1. the gas-phase ligand exchange ScBr3 + SiH2Cl2 → ScHBr2 + SiHBrCl2: transition-state theory with Eckart tunneling on ωB97M-V//ωB97X-D3(BJ) (remark: not checked against measurements; in ωB97M-V at 300 °C it's limited by the products' separation, so only an upper bound) log10 rate constant (cm3 molecule-1 s-1, 100 °C, high-P limit) -26.3, log10 rate constant (cm3 molecule-1 s-1, 200 °C, high-P limit) -22.4, log10 rate constant (cm3 molecule-1 s-1, 300 °C, high-P limit) -20.0, log10 rate constant (cm3 molecule-1 s-1, 400 °C, high-P limit) -18.9
2. C (Fd-3m), C vacancy at the 90° Shockley partial, Burgers vector 1/6⟨112⟩, line along ⟨110⟩, glide plane (111), core structure: glide set, with the double-period reconstruction, one defect per 10.1 Å of line: r²SCAN (remark: this method missed its lab check in Si) E_b to the dislocation (E_b > 0 attractive), E_F at midgap, q_core = 0, q_bulk = -1 2.75 eV, segregation energy to the dislocation for charge state +1, sign chosen so that positive means attraction 2.71 eV, segregation energy to the dislocation for charge state 0, sign chosen so that positive means attraction 3.13 eV, segregation energy to the dislocation for charge state -1, sign chosen so that positive means attraction 2.64 eV, segregation energy to the dislocation for charge state -2, sign chosen so that positive means attraction 3.34 eV
3. amorphous Ga-Zn oxide (Ga:Zn = 1:2), O atom (bonded to 4 Zn; 2.89 Å from the defect) at an O vacancy (charge 0; the missing O was bonded to 1 Ga and 3 Zn; nearest metals Zn at 1.4 Å, Ga at 1.7 Å, Zn at 2.5 Å, Zn at 2.7 Å and Zn at 2.8 Å): LAK on r²SCAN geometries (remark: such values missed their lab check; a learned potential made the glass; the sign means little, as η is near 1) ¹⁷O quadrupole coupling C_Q (eQV_zz/h) -2.63 MHz
4. isolated Sn atom adsorbed at the B-type ledge of Zn(0001) (triangular microfacet geometry): transition-state theory on r²SCAN+rVV10 (remark: this method missed its lab check on barriers; the prefactor is assumed, and may be tenfold off) k_ex,down per path (T = 25 °C) 1.3e+07 s⁻¹, k_ex,down per path (T = 100 °C) 1.4e+08 s⁻¹, k_ex,down per path (T = 250 °C) 1.9e+09 s⁻¹, k_ex,down per path (T = 400 °C) 8.4e+09 s⁻¹
5. amorphous gallium zinc oxide with an atomic Ga:Zn ratio of 1:5, Zn atom (neighbours O at 1.91, 1.96, 1.98 and 2.19 Å; nearest metal Zn at 2.87 Å; 4.74 Å from the defect) at an O vacancy holding one H (charge 0; as H on metal; the missing O was bonded to 1 Ga and 3 Zn; nearest metals Zn at 1.6 Å, Ga at 1.9 Å, Zn at 2.3 Å, Zn at 2.3 Å and Ga at 3.2 Å): LAK on r²SCAN geometries (remark: not checked against measurements; a learned potential made the glass; it may ionize in a larger cell; the isotropic part lacks core polarization; this form is never the stable one in HSE06) ⁶⁷Zn Fermi contact coupling constant 10.8 MHz, smallest-magnitude principal value of the ⁶⁷Zn hyperfine tensor 10.2 MHz, ⁶⁷Zn hyperfine principal value (intermediate in magnitude) 10.9 MHz, ⁶⁷Zn hyperfine principal value (largest in magnitude) 11.4 MHz
6. amorphous indium zinc oxide with an atomic In:Zn ratio of 5:1, In atom (bonded to 6 O; 3.12 Å from the defect) at an O vacancy (charge 0; the missing O was bonded to 1 In and 2 Zn; nearest metals Zn at 1.6 Å, Zn at 1.6 Å, In at 1.8 Å, In at 3.1 Å and In at 3.6 Å): r²SCAN (remark: not checked against measurements; a learned potential made the glass; with the core hole its sign may differ) initial-state In 1s core-level binding energy shift relative to the In average in the defect-free film 0.12 eV, defect-induced initial-state shift in the In 1s binding energy of the same atom -0.06 eV
7. amorphous multicomponent oxide with In, Ga and Zn cations in a mole ratio of 1:3:2, In atom (bonded to 5 O; 3.60 Å from the defect) at interstitial H (charge +1; as a hydroxyl; nearest metals Ga at 2.5 Å, Ga at 2.5 Å, Ga at 3.3 Å, Zn at 3.4 Å and Ga at 3.5 Å): r²SCAN (remark: such values missed their lab check, which had only other elements; a learned potential made the glass) ¹¹⁵In quadrupolar coupling constant C_Q -141 MHz, electric field gradient asymmetry parameter 0.80
8. bare C54-TiSi2(001), C atom (bonded to 2 H, and to 2 Si and Ti of the surface) of intact adsorbed CH2, coverage 0.64 per nm²: PBEsol ΔSCF on r²SCAN+rVV10 geometries (remark: not checked against measurements; the thin slab distorts; the surface is metastable, as it has a lower form) C 1s BE shift from C with 4 bonded H neighbors in CH4 vapor (WF of the adsorbate-free surface added) -2.52 eV
9. gas-phase reaction MoCl3F2 + HF → MoCl2F3 + HCl: transition-state theory with Eckart tunneling on CCSD(T)//ωB97X-D3(BJ) (remark: the same calculation in ωB97M-V missed its lab check on rates; overstated, as the saddle lies below the reactants; its basis overbinds saddles with such heavy atoms, so the barrier is probably too low) log10 rate constant (cm3 molecule-1 s-1, 100 °C, high-P limit) -13.6, log10 rate constant (cm3 molecule-1 s-1, 200 °C, high-P limit) -13.5, log10 rate constant (cm3 molecule-1 s-1, 300 °C, high-P limit) -13.5, log10 rate constant (cm3 molecule-1 s-1, 400 °C, high-P limit) -13.4
10. amorphous multicomponent oxide with In, Ga and Zn cations in a mole ratio of 1:3:6, Ga atom (bonded to 4 O; 3.07 Å from the defect) (the higher in coupling of 2 such) at an O vacancy (charge +2; the missing O was bonded to 1 Ga and 2 Zn; nearest metals Zn at 2.3 Å, Zn at 2.4 Å, Zn at 2.9 Å, Ga at 3.0 Å and Ga at 3.1 Å): LAK on r²SCAN geometries (remark: such values missed their lab check; a learned potential made the glass; includes a lasting rearrangement of the glass) ⁷¹Ga QCC (C_Q) 18.0 MHz
11. Li and Ta co-doped wurtzite AlN (4.17% and 4.17% of cation sites, respectively), stress-free, one quasi-random Al44Li2Ta2N48 cell, lowest unconstrained path found for polarization reversal in 48 formula units: r²SCAN (remark: not checked against measurements) ferroelectric switching energy barrier 73.8 meV per formula unit
12. amorphous In-Zn oxide (In:Zn = 2:1), Zn atom (bonded to 4 O; 3.92 Å from the defect) at interstitial H (charge -1; as a hydroxyl; nearest metals Zn at 2.3 Å, Zn at 2.4 Å, Zn at 2.7 Å, In at 2.7 Å and In at 3.0 Å): r²SCAN (remark: not checked against measurements; a learned potential made the glass; it may ionize in a larger cell; metals trap two of the electrons, and in HSE06 such forms are almost never as stable as charge +1; without the cell's charged background, about 0.2 eV higher per unit of positive charge; with the core hole its sign may differ) initial-state Zn 1s core-level binding energy shift relative to the Zn average in the defect-free film 0.14 eV, defect-induced initial-state shift in the Zn 1s binding energy of the same atom 0.06 eV